* rhombohedral CsGeI3: DD-RSH-CAM with spin-orbit coupling calculated minimum direct energy gap less the fundamental gap with the dielectric-dependent range-separated hybrid DD-RSH-CAM 0.01 eV
* LaHfF7 (P21/m): r2SCAN formation enthalpy -4.26 eV atom⁻¹
* BaMn3O4 (#31): r2SCAN+U formation enthalpy -2.17 eV atom⁻¹
* Sc7Ti3Ge2Si8 (#6): PBE ρ 3.96 g/cm3, energy above the lowest-energy combination of other phases 27 meV per atom, E_coh 5.22 eV atom⁻¹, total DOS at the Fermi energy 0.51 per eV per atom